According to DFT (PBE), orthorhombic TiNb3Ru4 [Cmmm] (-2% uniaxial strain parallel to [100]) has a cell volume per atom of 16 Å³ per atom.

At the DFT (PBEsol) level, Cd3Zn3S5Se [Cm] (+0.5% biaxial strain in the (001) plane) shows a cell volume per atom of 22 Å³ per atom.